According to PET-OMat-S (machine-learned potential), Sn2Co2Ba (I4/mmm) (remark: without LO-TO splitting) has a highest Γ-point phonon frequency of 227 1/cm.

At the SevenNet-l3i5 (machine-learned potential) level, NaUO3 (Pm-3m) (remark: without LO-TO splitting) shows a highest Γ-point phonon frequency of 428 1/cm.

According to PET-OMAD-S (machine-learned potential), Hf3YN4 (P63/mmc) (remark: without LO-TO splitting) has a highest Γ-point phonon frequency of 552 1/cm.

According to rVV10, PtTaSSe3 (P3m1) (remark: without LO-TO splitting) has a highest Γ-point phonon frequency of 312 1/cm.

According to MACE-MPA-0 (machine-learned potential), Co2Pt2Rh3 (R3m) (remark: without LO-TO splitting) has a highest Γ-point phonon frequency of 239 1/cm.

According to PET-MAD-S 1.6 (machine-learned potential), SnAuSc (P63/mmc) (remark: without LO-TO splitting) has a highest Γ-point phonon frequency of 210 1/cm.

According to SevenNet-0 (machine-learned potential), PtNiHf5Ti (Pmm2) (remark: without LO-TO splitting) has a highest Γ-point phonon frequency of 222 1/cm.

According to PET-OMat-S (machine-learned potential), NiLaGe (P63/mmc) (remark: without LO-TO splitting) has a highest Γ-point phonon frequency of 230 1/cm.